formula  case  method  remark  result
an O vacancy near the interface of amorphous SiO2 on β-Ga2O3(-201)  5.1 Å into the amorphous SiO2 from interface 1, total charge 0, reaction: Si-Si + HF → Si-F + H-Si  r2SCAN+rVV10 + transition-state theory with a kT/h prefactor  one path at one site in one model; an end point may not be fully relaxed; not checked against measurements  log10 of the zero-point-corrected forward rate per second (at 125 °C) -2.0; log10 of the zero-point-corrected forward rate per second (at 400 °C) 4.3; log10 of the zero-point-corrected reverse rate per second (at 125 °C) -23.0; log10 of the zero-point-corrected reverse rate per second (at 400 °C) -8.1
freestanding Hf0.5Zr0.5O2 membrane with (001) faces and 6 cation layers, derived from the monoclinic P21/c polymorph  Hf and Zr in alternate planes, with 4 H2O taken up on each face per 27 Å² cell  HSE06 on r2SCAN+rVV10 geometries  not checked against measurements; some molecules are loosely bound and turn easily; sensitive to the arrangement of H; the k-mesh can miss a band edge  electron affinity (from the bulk band edge, face with the lower vacuum level) 2.01 eV
bare Pt(111)  ordered monolayer of the alcohol C4H10O (R-OH → RO* + ½ H2, R = butyl), 3.75 molecules per nm², 1 per cell  r2SCAN+rVV10 on rev-vdW-DF2 geometries  this kind of calculation missed its lab check; such changes were mostly too negative  change in work function on coating -0.95 eV
reaction chd* → cyclo[CH2CHCHCHCHCH]* + H* on Mo(110) precovered with 5.3 Br per nm²  1.12 nm² cell, chd: 1,3-cyclohexadiene  optB88-vdW//rev-vdW-DF2  the same calculation in rev-vdW-DF2 missed its lab check on clean surfaces' barriers; the layer rearranges into a higher form than its reference, and a lower one may exist; any barrier to entering the layer is left out  energy of the transition state relative to the gas-phase reactant -0.97 eV